Computed values

* orthorhombic NiPt2Si [No. 69]: HSE06 hybrid DFT calculated bandgap 0.00 eV
* cubic Ga4Ni4Ba3 [No. 217]: r2SCAN meta-GGA average Bader volume per Ba atom 25.7 Å³, average Bader volume per Ni atom 16.4 Å³, average Bader volume per Ga atom 22.0 Å³
* hexagonal PbO (plumbous oxide) [No. 186]: r²SCAN+rVV10 shifted to the HSE06 gap refractive index extrapolated to infinite wavelength 2.37, electronic contribution to the dielectric constant 5.59, optical constant n at 589 nm 2.52, static electronic birefringence 0.003, optical birefringence at 589 nm 0.002, direct absorption onset at α = 1 μm⁻¹ 2.96 eV; vs measured: PbO (litharge, P4/nmm): refractive index = 2.665; PbO (massicot, Pbcm): size of the birefringence = 0.2 (at 671 nm, greatest minus least index, Li light)
* monoclinic NpCeAsO [No. 4]: r²SCAN+rVV10 N(E_F) including spin-orbit coupling 0.73 per eV per atom
* trigonal AgPt4Pd7 [No. 164]: r2SCAN meta-GGA N(E_F) including spin-orbit coupling 1.48 per eV per atom
* cubic Ir2TiMg3 [No. 227]: r2SCAN meta-GGA Fermi-level density of states 0.40 per eV per atom
* Sc4SeS3 [P63/mmc]: r2SCAN meta-GGA ε″ (interband, 0.5 eV) 94, ε″ (interband, 0.75 eV) 36, ε″ (interband, 1 eV) 20, ε″ (interband, 1.25 eV) 30, ε″ (interband, 1.5 eV) 16, ε″ (interband, 2 eV) 3.7
* orthorhombic SrGe2B2O8 [No. 62]: r2SCAN meta-GGA electron effective mass 0.54 m_0
* tetragonal Zn4Pt3PdSr2 [No. 115]: r2SCAN meta-GGA volume-normalized absorption cross section of a small nanosphere in water (400–700 nm) 21 μm²/μm³, volume-normalized absorption cross section of a small nanosphere in water (700–1350 nm) 5.2 μm²/μm³
* orthorhombic RbP7 [No. 57]: r²SCAN with spin–orbit coupling valence-band spin-splitting energy 0.00 meV, valence-band spin-splitting strength α_v 0.00 eV Å, CB spin splitting 0.00 meV, conduction band spin splitting parameter α_c 0.00 eV Å
* monoclinic Au6Pd2Sc [No. 12]: r2SCAN meta-GGA K_0 152 GPa
* monoclinic Rh4Zr3Y2 [No. 14]: r2SCAN meta-GGA average Bader charge of Y 1.65 e, average Bader charge of Zr 1.44 e, average Bader charge of Rh -1.91 e
* tetragonal Pd15Mg4Te [No. 123]: r2SCAN meta-GGA average Bader volume per Mg atom 5.4 Å³, average Bader volume per Pd atom 18.0 Å³, average Bader volume per Te atom 18.4 Å³
* hexagonal tricobalt nitride: r2SCAN meta-GGA Fermi-level density of states 0.43 per eV per atom
* tetragonal GaPt5Ni2Y2 [No. 127]: r2SCAN meta-GGA Ga 4s orbital occupancy per atom 1.2, Ga 4s-band center vs. E_F (occupied states) -6.73 eV, Ga 4p orbital occupancy per atom 2.3, Ga 4p-band center vs. E_F (occupied states) -3.53 eV
* NaLiZn2F8 [C2/m]: HSE06 hybrid DFT calculated direct gap E_g^dir 2.30 eV
* UFeB4 [Pbam]: r2SCAN meta-GGA ρλ figure of merit along the worst transport axis 29.4 ×10⁻¹⁶ Ω m², spin polarization P of the electric current 26 %
* orthorhombic InRu2La2 [No. 71]: r2SCAN meta-GGA ω_p 3.61 eV, rms Fermi velocity ⟨v_F²⟩^(1/2) 3.80 ×10⁵ m/s, ρλ 16.1 ×10⁻¹⁶ Ω m², minimum plasma frequency 3.07 eV, maximum plasma frequency 4.15 eV, figure of merit ρλ along the optimal transport axis 13.5 ×10⁻¹⁶ Ω m²
* LaPd3Si [P4mm]: r2SCAN meta-GGA K_0 122 GPa
* La6FeAg2 [P21/c]: r2SCAN meta-GGA E_f -0.02 eV/atom
* tetragonal InNi4Sc5 [No. 123]: r2SCAN meta-GGA Sc–Ni nearest-neighbor distance 2.72 Å, first-neighbor distance r(In–In) 3.16 Å
* Sr3PtAu3 [C2/m]: r2SCAN meta-GGA ρλ figure of merit along the worst transport axis 36.3 ×10⁻¹⁶ Ω m²
* Co6OF11 [Amm2]: r²SCAN+U K_0 118 GPa
* orthorhombic AlCoFeSi [No. 47]: r2SCAN meta-GGA Fe-3d N(E_F) per eV per Fe atom 0.21, Co-3d N(E_F) per eV per Co atom 0.16, Al-3p N(E_F) per eV per Al atom 0.044, Si-3p N(E_F) per eV per Si atom 0.050